Simulation summary

compound & space group & case & functional & azimuthally averaged tensile surface stress [N/m] \\
\hline
TiP-type zirconium monoarsenide(10-10) surface & - & terminated by As (out of Zr2As), with 2 Zr (out of Zr2As) and 2 As beneath & r2SCAN & 0.8 \\
Ba6Ge5N2 & Pmmn & (001) surface, ending in 2 Ba over BaGe2 & r2SCAN & 0.6 \\
orthorhombic intermetallic SrRh2Ga2(001) surface & Fddd & Rh-terminated, with SrGa2 beneath & r2SCAN & 0.6 \\
CaScS2F & P4/nmm & (001) surface, ending in S over Sc & r2SCAN & 2.4 \\
orthorhombic calcium magnesium boride (CaMgB14) & Imma & (011) slab, CaB2-terminated, with 2 B beneath & r2SCAN & -1.0 \\
tetragonal erbium manganese silicide (ErMn2Si2) & I4/mmm & (001) slab, terminated by half a layer of Er, with Si beneath & r2SCAN & 0.5 \\
tetragonal NdRuAsO(101) surface & P4/nmm & As-terminated, with RuO beneath & r2SCAN & 1.3 \\
Cu2Se3 & Fdd2 & (100) surface, ending in Cu over Se & r2SCAN & 1.2 \\
orthorhombic lanthanum cobalt germanide (LaCoGe2) & Cmcm & (001) slab, LaCoGe2-terminated, with LaCoGe2 beneath & r2SCAN & 1.7 \\
ScPdGa2 & Cmcm & (110) surface, ending in Sc over Pd & r2SCAN & 1.2 \\
Fe3Al8 & C2/c & (110) surface, ending in Al over FeAl & r2SCAN & 0.9 \\
hexagonal perovskite Ba3MgRu2O9(10-10) surface & - & terminated by Ba2O2 (out of Ba2Ru2O2), with 2 O, 2 Ru (out of Ba2Ru2O2) and 4 O beneath & r2SCAN & 1.6 \\